[r2SCAN] Ni1 S8 Ti4 (R3̄m): electronic DOS at the Fermi energy = 0.47 per eV per atom
[r2SCAN] hexagonal Ho₂O₃: in-plane (ab) hole effective mass = 1.7 m_e, hole effective mass along the c axis = 0.69 m_e
[r2SCAN+rVV10] Cd1 Na2 S4 Sn1 (I4̄): shear modulus of elasticity = 7.2 GPa, modulus of elasticity = 19.9 GPa, lateral contraction ratio ν = 0.38, ρ = 3.25 g/cm³, modulus of hydrostatic compression = 18.7 GPa, universal anisotropic index = 9.2
[r2SCAN] Be26 La1 U1 (F432): La 5d partial density of states at the Fermi level per eV per La atom = 0.52, La 4f partial density of states at the Fermi level per eV per La atom = 0.040, U 6d partial density of states at the Fermi level per eV per U atom = 0.48, U 5f partial density of states at the Fermi level per eV per U atom = 1.04
[r2SCAN+U] Mg1 O18 Sr6 W4 (P1): mean Bader effective charge QB of Sr = 1.65 e, mean Bader effective charge QB of Mg = 1.74 e, mean Bader effective charge QB of W = 2.94 e, mean Bader effective charge QB of O = -1.30 e
[r2SCAN+U+rVV10] Cd1 Cl5 Co1 K1 (C2/c): hole band mass in a direction inclined at 2° to [100] = 1.8 m_e, effective hole mass along a direction tilted 2° from the normal to the a–b plane = 6.7 m_e, m*h,b = 41 m_e
[r2SCAN+rVV10 shifted to the HSE06 gap] Br3 Ru1 (Pmmn): long-wavelength index of refraction = 2.60, high-frequency relative permittivity = 6.73, RI at 589 nm = 2.63, optical birefringence (λ → ∞) = 0.502, birefringence at 589 nm = 0.926, absorption threshold for vertical transitions at α = 1 μm⁻¹ = 1.33 eV
[r2SCAN+rVV10] ordered Cd₀.₈Zn₀.₂Te (R3m): shear modulus of elasticity = 14.8 GPa, modulus of elasticity = 40.0 GPa, lateral contraction ratio ν = 0.35, ρ = 5.74 g/cm³, modulus of hydrostatic compression = 43.6 GPa, universal anisotropic index = 0.93
[r2SCAN] Al1 Sc6 Zr1 (Cmmm): volume dependence of the magnetic moment, ∂ln m/∂ln V = 1.86, modulus of hydrostatic compression = 62.0 GPa
[r2SCAN] Bi1 O9 P3 (C222₁): minimum P–O interatomic distance = 1.47 Å, minimum Bi–O interatomic distance = 2.28 Å
[r2SCAN] Ag1 Au1 Ti1 Zr1 (P4mm): unsigned on-site spin magnetic moment (Ti, w/ SOC) = 0.87 μB
[r2SCAN] Zr2NbGe (P4/mmm): CIELAB lightness = 78, CIE 1976 a* coordinate = -1, b* (CIELAB color) = -1, CIE 1976 a,b chroma = 1
[r2SCAN+rVV10] C₁₁H₁₅N₃O₆S (P2₁): average volume per atom = 8.9 Å³/atom
[r2SCAN+rVV10] ZnS2O6·6H2O (P-1): 3d-projected electron count per Zn site in the occupied bands = 10, mean energy of the filled zinc 3d states measured from the valence band edge = -2.87 eV, 1s-projected electron count per H site in the occupied bands = 0.3, mean energy of the filled hydrogen 1s states measured from the valence band edge = -6.70 eV, 3p-projected electron count per S site in the occupied bands = 1.8, mean energy of the filled sulfur 3p states measured from the valence band edge = -6.46 eV
[r2SCAN+rVV10] Ga1 Mo3 Te3 (P6₃/m): Ga 4s partial density of states at the Fermi level per eV per Ga atom = 0.001, Ga 4p partial density of states at the Fermi level per eV per Ga atom = 0.025, Mo 4d partial density of states at the Fermi level per eV per Mo atom = 0.13, Te 5s partial density of states at the Fermi level per eV per Te atom = 0.002, Te 5p partial density of states at the Fermi level per eV per Te atom = 0.024
[r2SCAN+U] Cu3 Fe4 Mg1 O12 (Im3̄): wavelength of the dip in reflectivity = 550 nm, reflectance R(λ_dip) = 25 %
[r2SCAN+rVV10] Tl2YPaSe4 (P2/m): magnetization M = 0.00 μB/atom
[r2SCAN] Ag1 Au2 Ca6 (Immm): mean Bader effective charge QB of Ca = 1.16 e, mean Bader effective charge QB of Ag = -2.24 e, mean Bader effective charge QB of Au = -2.37 e
[r2SCAN+U] Ag2 As1 Cu2 O6 (C2/m): Ag 4d partial density of states at the Fermi level per eV per Ag atom = 0.56, Cu 3d partial density of states at the Fermi level per eV per Cu atom = 0.29, As 4s partial density of states at the Fermi level per eV per As atom = 0.002, As 4p partial density of states at the Fermi level per eV per As atom = 0.010, O 2p partial density of states at the Fermi level per eV per O atom = 0.41
[r2SCAN+rVV10] La5 S12 U2 (C2/m): calculated band gap = 0.00 eV
[r2SCAN] PdGeF6 (R-3): elastic modulus c15 = -15.9 GPa
[r2SCAN] Mg2Ag7Al2 (Imm2): Ag 4d partial density of states at the Fermi level per eV per Ag atom = 0.029, Al 3p partial density of states at the Fermi level per eV per Al atom = 0.33
[r2SCAN] In7 La2 Mg12 (P3̄): electronic DOS at the Fermi energy = 0.40 per eV per atom
[r2SCAN] Ac1 F1 Mo2 O7 (P2/c): mean Bader effective charge QB of Ac = 2.47 e, mean Bader effective charge QB of Mo = 2.78 e, mean Bader effective charge QB of O = -1.03 e, mean Bader effective charge QB of F = -0.82 e